DFT results

Cd2SSe (space group P-4m2), +2% uniaxial strain along [100], other dimensions held / PBEsol+D3 / minimum optical phonon frequency ω$_{min}$ at the Γ point (imaginary modes negative) 45.82 1/cm
MoSeTe, 2D sheet, uniaxial strain ε$_{yy}$ = -0.75%, y in-plane and ⊥ shortest lattice vector / DFT-PBE (remark: without LO-TO splitting) / maximum zone-center phonon frequency (no LO-TO splitting) 316 1/cm
TaSiC$_2$ (space group P6$_3$mc, no. 186) / MACE-MPA-0 (machine-learned potential) / elastic stiffness c44 39.09 GPa
Co2CuAl2 (space group I4/mmm) / DFT (r2SCAN) (remark: doubtful: it includes the strain energy of another functional's geometry) / E$_f$ -0.3 eV/atom
LaLuTe$_6$, 2D sheet / DFT-PBEsol / near-Fermi-level density of states (DOS, window half-width ≈ 0.2 eV) 0.249 states/eV per atom
ZrSnBa$_2$O$_6$ (space group P4/mmm, no. 123) / DFT-PBE (remark: doubtful: it includes the strain energy of another functional's geometry) / E$_f$ -2.7 eV/atom
PbInSi (space group P6$_3$/mmc, no. 194) / DFT-PBEsol (remark: without LO-TO splitting) / maximum zone-center phonon frequency (no LO-TO splitting) 152 1/cm
CuMgO2 (space group Pm) / MACE-MPA-0 (machine-learned potential) / E$_f$ -1.6 eV/atom
MoRu$_2$CN$_2$ (space group P3m1, no. 156) / DFT-PBEsol / near-Fermi-level density of states (DOS, window half-width ≈ 0.2 eV) 0.378 states/eV per atom
Ca$_2$SO (space group P4/mmm, no. 123) / PET-MAD-S 1.6 (machine-learned potential) / cell volume per atom 19 Å^3/atom
TiMoN (space group Pmn2$_1$, no. 31) / PET-OMAD-S (machine-learned potential) / cell volume per atom 12 Å^3/atom
Ga$_4$CoTh (space group Cmcm, no. 63) / AM05 / near-Fermi-level density of states (DOS, window half-width ≈ 0.4 eV) 0.412 states/eV per atom